Simulation summary

HSE06 run on TaAg2LaBa2O8 in P4/mmm finished: computed Eg = 0.00 eV
HSE06 run on OsBaCs2O6 in Fm-3m finished: computed Eg = 2.28 eV
r2SCAN+rVV10 run on Ba2ScTaSe6 in R-3m finished: computed Eg = 0.00 eV
HSE06 run on PdNiLi2H6 in Fm-3m finished: computed Eg = 0.00 eV
HSE06 run on K2Rb3AtO6 in C2/m finished: computed Eg = 2.60 eV
HSE06 run on Ba2Mg2GeSi in P-6m2 finished: computed Eg = 0.27 eV
HSE06 run on NiFe in I41/amd finished: computed Eg = 0.00 eV
HSE06 run on CsFeGaF6 in Imma finished: computed Eg = 3.47 eV
r2SCAN run on lithium caesium sulphate (CsLiSO4) in P21/c finished: computed Eg = 6.19 eV
r2SCAN+rVV10 run on CdBaCl4 in P4/nbm finished: computed Eg = 4.60 eV
HSE06 run on CoLuRbO3 in Cmcm finished: computed Eg = 3.58 eV
HSE06 run on ZnCsAs in P-6m2 finished: computed Eg = 1.14 eV